{"compound": "silver at the symmetric [1̄11] tilt boundary Σ7 (321) of bcc molybdenum", "system": "solute coverage 1.08 atoms/nm²", "method": "DFT (PBEsol)", "remark": "the same calculation in r2SCAN missed its lab check", "minimum segregation energy over all sites, relative to the most stable bulk Mo site (negative if bound) [eV]": -0.76}
{"compound": "4H-silicon carbide", "system": "Cl_C-As_Si pair, 4H polytype, charge +1, spin 1/2, on the hexagonal site of C and the hexagonal site of Si, about Cs symmetry, nucleus: Cl with 3 Si at 2.20 to 2.45 Å, part of the defect, 2.45 Å from the atom with the most spin", "method": "HSE06 hybrid DFT", "remark": "the isotropic part lacks core polarization; in a test radical the isotropic part was over 25% off the all-electron value", "³⁵Cl principal hyperfine coupling constant of smallest magnitude [MHz]": 69.3, "intermediate-magnitude principal value of the ³⁵Cl hyperfine tensor [MHz]": 69.9, "largest-magnitude principal component of A(³⁵Cl) [MHz]": 76.0}